Simulation summary

TaWMo$_{2}$S$_{8}$ (Cm) was studied in GFN1-xTB (tight binding), where its average volume per atom equals 17.1 Å^3/atom.
Ti$_{4}$CuAl$_{5}$ (P4/mmm) was studied in MACE-MPA-0 (machine-learned potential), where its average volume per atom equals 15.5 Å^3/atom.